When Ge diffusion via vacancies in CTi (Fm-3m) (on C's site, paired with a vacancy of C) is calculated with r2SCAN meta-GGA, the QTAIM (Bader) net atomic charge of Ge at the saddle point is -0.52 e, the m_Ge at the TS is 0 μB, the defect relaxation volume in the saddle-point configuration is 19.0 Å³, the nearest germanium-carbon distance at the transition state is 1.95 Å and the nearest germanium-titanium distance at the transition state is 2.36 Å.
We ran r2SCAN meta-GGA on Ge migration by the interstitial mechanism in V2N (P-31m) and found that its QTAIM (Bader) net atomic charge of Ge at the saddle point is -0.62 e, its m_Ge at the TS is 0 μB, its defect relaxation volume in the saddle-point configuration is 15.4 Å³, its nearest germanium-vanadium distance at the transition state is 2.15 Å and its nearest germanium-nitrogen distance at the transition state is 2.59 Å.
When cleavage through a sheet of Ge on Si sites in the (001) plane of MoSi2 (I4/mmm) (C11b structure, 2.44 Ge per nm² or 1 per 4 primitive cells of the plane, neutral cell, cut between atomic planes 1.33 Å apart, with Si outermost on both sides, with Ge on the relaxed surface after cleaving) is calculated with r2SCAN meta-GGA, the Bader charge on Ge is -0.06 e, the minimum Ge-Mo distance is 2.745 Å and the Ge height above the topmost host atom is 0.28 Å.
When the vacancy-vacancy pair (VO–VO) in α-quartz GeO2 (charge +2, atom: Ge with 4 O at 1.72 to 1.92 Å, part of the defect) is calculated with r2SCAN meta-GGA (remark: the vacancy's electrons may be shared out unevenly), the QTAIM atomic charge of Ge in the ground state is 2.48 e and the change in Ge Bader charge relative to the perfect crystal is -0.04 e.